Compound & Symmetry & System & Theory & Remark & Result \\
\hline
bare cubic TaN(100), distorted & - & surface Ta atom (bonded to 5 N, and to C of the adsorbate; 0.6 Å below the adsorbate-free surface's top heavy atom; one of 2 alike) beside reacted CF (split into C (on N and Ta) and F (on Ta)), coverage 0.65 per nm² & r²SCAN on r²SCAN+rVV10 geometries & the thin slab distorts; the surface is metastable, as it has a lower form; other products may be lower & ground-state Bader charge of Ta 1.88 e; q$_{Bader}$(Ta) with the core hole (hole charge included) 1.38 e \\
one Ta atom on free-standing monolayer 1H-MoS$_2$ with one S vacancy in the top face, under 6% biaxial tensile strain & - & where it lands from below & r²SCAN+rVV10 & - & atoms-in-molecules (AIM) charge on Ta 1.15 e; Hirshfeld magnetic moment of Ta 0.01 μB; total magnetisation 1 μB; shortest tantalum–sulfur distance 2.45 angstrom; shortest tantalum–molybdenum distance 2.55 angstrom \\
IrAl & Pm$\bar{3}$m & vacancy-mediated Ta diffusion, on Al's site, paired with a vacancy of Al & r2SCAN & - & QTAIM (Bader) net atomic charge of Ta at the saddle point 1.67 e; local magnetic moment on Ta in the transition state 0 μB; defect relaxation volume in the saddle-point configuration 8.2 Å^3; shortest Ta-Ir interatomic distance at the saddle point 2.32 angstrom; shortest Ta-Al interatomic distance at the saddle point 3.00 angstrom \\
Ta(110) (clean surface) & - & surface Ta atom (bonded to 10 Ta, and to 2 C and Mg of the adsorbate; 0.3 Å above the adsorbate-free surface's top heavy atom; one of 3 alike) beside reacted MgCp2 (split into C10H8Mg (on Ta) and 2 × H (on Ta)), coverage 0.81 per nm² & r²SCAN on r²SCAN+rVV10 geometries & other products may be lower & ground-state Bader charge of Ta 0.31 e; q$_{Bader}$(Ta) with the core hole (hole charge included) -0.40 e; peak-to-peak variation of the initial-state tantalum 4f7/2 shift among like atoms 0.40 eV \\
low-cristobalite SiO$_2$ (101) facet terminated by single silanols at 4.9/nm² & - & Ta atom (bonded to 5 I, and to O of the surface) of intact adsorbed TaI5, coverage 0.61 per nm² & r²SCAN on r²SCAN+rVV10 geometries & - & ground-state Bader charge of Ta 1.98 e; q$_{Bader}$(Ta) with the core hole (hole charge included) 1.49 e; Bader electrons gained by the adsorbate upon core-hole creation (overestimates the charge transfer) 0.13 \\
NbAl$_3$ & I4/mmm & vacancy-mediated Ta diffusion, on Al's site, paired with a vacancy of Al & r2SCAN & - & QTAIM (Bader) net atomic charge of Ta at the saddle point -0.11 e; local magnetic moment on Ta in the transition state 0 μB; defect relaxation volume in the saddle-point configuration 3.5 Å^3; shortest Ta-Al interatomic distance at the saddle point 2.76 angstrom; shortest Ta-Nb interatomic distance at the saddle point 2.80 angstrom \\
TiSi$_2$ & Cmcm & diffusion of interstitial Ta, axes a < c < b & r2SCAN & - & QTAIM charge of Ta in the ground-state configuration 1.00 e; μ(Ta) in the lowest-energy state 0 μB; defect relaxation volume in the ground state 32.5 Å^3; d$_{min}$(Ta-Si) in the lowest-energy configuration 2.57 angstrom; d$_{min}$(Ta-Ti) in the lowest-energy configuration 2.82 angstrom \\
RuSi & Pm$\bar{3}$m & vacancy-mediated Ta diffusion, on Si's site, paired with a vacancy of Si & r2SCAN & - & QTAIM charge of Ta in the ground-state configuration 1.51 e; μ(Ta) in the lowest-energy state 0 μB; defect relaxation volume in the ground state 1.3 Å^3; d$_{min}$(Ta-Ru) in the lowest-energy configuration 2.55 angstrom; d$_{min}$(Ta-Si) in the lowest-energy configuration 2.91 angstrom \\
W$_2$N & I4$_1$/amd & single additional Ta atom, having taken the site of one W, which it pushed off & r2SCAN & - & partial charge on tantalum from Bader analysis 1.39 e; μ(Ta) 0 μB; Ω$_{rel}$ 29.0 Å^3; closest Ta-N contact 2.13 angstrom \\
extra Ta atom in fluorosilicate glass (SiOF) with 7% F & - & charge 0, mean over cells' lowest sites & r2SCAN & the glass is a bond-switching model & atoms-in-molecules (AIM) charge on Ta 1.85 e; total magnetisation 1 μB \\
Ti$_2$AlN & P6$_3$/mmc & vacancy-mediated Ta diffusion, on Al's site, paired with a vacancy of Al & r2SCAN & - & QTAIM (Bader) net atomic charge of Ta at the saddle point -1.17 e; local magnetic moment on Ta in the transition state 0 μB; defect relaxation volume in the saddle-point configuration 1.7 Å^3; shortest Ta-Ti interatomic distance at the saddle point 2.58 angstrom; shortest Ta-Al interatomic distance at the saddle point 2.63 angstrom \\
TiC & Fm$\bar{3}$m & diffusion of interstitial Ta & r2SCAN & - & QTAIM (Bader) net atomic charge of Ta at the saddle point 1.29 e; local magnetic moment on Ta in the transition state 0 μB; defect relaxation volume in the saddle-point configuration 28.9 Å^3; shortest Ta-C interatomic distance at the saddle point 1.94 angstrom; shortest Ta-Ti interatomic distance at the saddle point 2.20 angstrom \\